Simulation summary

AgCa4Pd (#15); DFT-r2SCAN; width of hyperbolic range: 0.00 eV; mean interband ε2 from 800 to 2500 nm: 36
Pd6GaSe2 (I4mm); DFT-r2SCAN; permittivity at 633 nm (ε1): -8.9; permittivity at 633 nm (ε2): 24